{"compound": "amorphous SiO2 surface carrying 4.1 × 10¹⁴ OH/cm²", "system": "band of the bend of OH bonded to Si (mixed with the motion of the slab's own bonds; Si-O stretch of OH bonded to Si; the 3rd highest in wavenumber of 4 such; one mode per cell) at the reacting site before the step O-H* + SiMe2(NMe2)2 → O-SiMe(NMe2)2* + CH4, slab model with a cell area of 1.5 nm²", "method": "rev-vdW-DF2", "remark": "not checked against measurements; one small patch, and a learned potential made the glass; less sure, as it couples to atoms that were held", "surface-normal component of the infrared intensity per cell [km/mol]": 62}
{"compound": "H/Si0.5Ge0.5(100)-(2×1) with two H per dimer (one on each atom)", "system": "band of the bend of GeH bonded to Ge and two Si (mixed with the bend of GeH bonded to three Si; 2 modes per cell) at the reacting site before the step Si-H* + MoO2Cl2 → Si-MoO2Cl* + HCl, slab model with a cell area of 1.2 nm²", "method": "rev-vdW-DF2", "remark": "not checked against measurements; one random arrangement of the alloy", "surface-normal component of the infrared intensity per cell [km/mol]": 0.2}
{"compound": "NH2/H-terminated AlN(10-10) (one NH2 on each surface Al, one H on each surface N)", "system": "band of the N-H stretch of weakly hydrogen-bonded NH bonded to three Al (one mode per cell) at the reacting site after the step N-H* + SiMe3(NMe2) → N-SiMe3* + HNMe2, slab model with a cell area of 0.9 nm²", "method": "rev-vdW-DF2", "remark": "not checked against measurements; the product may have lower forms", "surface-normal component of the infrared intensity per cell [km/mol]": 9.0}
{"compound": "hydroxylated α-Al2O3(0001), with 15.3 bridging OH per nm²", "system": "band of the bend of OH bonded to two Al (3 modes per cell) at the reacting site after the step O-H* + SiCl4 → O-SiCl3* + HCl, 1.4 nm² cell", "method": "rev-vdW-DF2", "remark": "not checked against measurements; the product may have lower forms; less sure, as it couples to atoms that were held", "surface-normal component of the infrared intensity per cell [km/mol]": 36}
{"compound": "(0001) surface of β-Si3N4 bearing 6.0 NH2 and 6.0 NH per square nanometer", "system": "band of the N-H stretch of hydrogen-bonded NH2 bonded to two Si (2 modes per cell) at the reacting site after the step N-MoF5* + N2H4 → N-MoF4(NHNH2)* + HF (earlier: MoF6 binds at N-H and loses F as HF; one surface proton had also moved), slab model with a cell area of 1.5 nm²", "method": "rev-vdW-DF2", "remark": "not checked against measurements; the product may have lower forms", "surface-normal component of the infrared intensity per cell [km/mol]": 150}
{"compound": "hydroxylated (001) surface of monoclinic HfO2 with 7.6 bridging OH groups per nm²", "system": "band of the O-H stretch of OH bonded to two Hf (one mode per cell) at the reacting site after the step O-H* + HfCl4 → O-HfCl3* + HCl, slab model with a cell area of 1.1 nm²", "method": "rev-vdW-DF2", "remark": "not checked against measurements; the product may have lower forms", "surface-normal component of the infrared intensity per cell [km/mol]": 27}
{"compound": "hydroxylated (-111) surface of monoclinic ZrO2 with 4.5 bridging OH groups per nm²", "system": "band of the antisymmetric Mo-O stretch of O bonded to Mo and Zr (2 modes per cell) at the reacting site after the step O-H* + MoO2Cl2 → O-MoO2Cl* + HCl, slab model with a cell area of 1.3 nm²", "method": "rev-vdW-DF2", "remark": "not checked against measurements; the product may have lower forms", "surface-normal component of the infrared intensity per cell [km/mol]": 35}
{"compound": "hydrogen-terminated Si(001) 2×1 surface", "system": "band of the twist of SiH2 bonded to two Si (one mode per cell) at the reacting site before the step H* + H* → H2(g) (with one atom from each of two neighbouring top atoms that aren't dimerised (SiH-H and GeH-H); each site atom also has an outer H), slab model with a cell area of 2.4 nm²", "method": "DFT (PBEsol)", "remark": "not checked against measurements; rough, from few k-points", "total in-plane IR intensity per cell (both components added) [km/mol]": 13}